First-principles data

DFT (r2SCAN) predicts that Mg<sub>2</sub>SeTe (R-3m, #166) (under 2 GPa pressure) has an a of 3.993 Å, a unit-cell parameter c of 19.58 Å, a calculated density of 4.701 g/cm^3, a mean nearest-neighbor separation of 2.794 Å, a shortest Te–neighbor distance in the first coordination shell of 2.890 Å and a d<sub>max</sub> from Te to its first coordination shell of 2.890 Å.